compound, symmetry, system, functional, remark, result
Mo, Im-3m, Ta on Mo's site at the coherent twin boundary on (112), DFT (r2SCAN), -, tantalum Bader net charge at the nearest site to the fault plane 0.61 e; shortest interatomic distance from Ta at the site adjacent to the fault plane (closest site) 2.757 Å; Bader charge of Ta far from the fault 0.61 e; Ta nearest-neighbour distance far from the fault plane 2.751 Å; relaxation volume Ω_rel in the bulk-like region distant from the fault 2.0 Å³
"bare cubic TaN(100), distorted", -, "surface Ta atom (bonded to H and 5 N; 0.5 Å below the adsorbate-free surface's top heavy atom) beside reacted EtCOOH (split into C3H5O2 (on Ta) and H (on Ta)), coverage 0.65 per nm²", r2SCAN on r2SCAN+rVV10 geometries, "the thin slab distorts; the surface is metastable, as it has a lower form; other products may be lower", "initial-state Bader charge of Ta (no core hole) 2.00 e; Q_Bader of Ta (final state, incl. core-hole charge) 1.47 e"